DFT results

| crystal | case | theory | lowest Wiberg bond order from Ge to the ligand's phenolic O | highest Wiberg bond order from Ge to the ligand's phenolic O | germanium–water Wiberg bond order (WBO) |
|---|---|---|---|---|---|
| aqueous [Ge(C6H4O2)2(H2O)2] | octahedral, singlet, ligand bound by 4 phenolic O; ligand, in any protonation state: catecholate | ωB97M-V/SMD//B3LYP-D4 with no outer waters | 0.59 | 0.62 | 0.34 |